{"compound": "rhombohedral Ga2Al2BAs5", "space_group": "#160", "system": "(11-20)-oriented surface, 7.8 Å thick layer", "method": "GGA-PBEsol", "electron affinity (EA) [eV]": 4.27}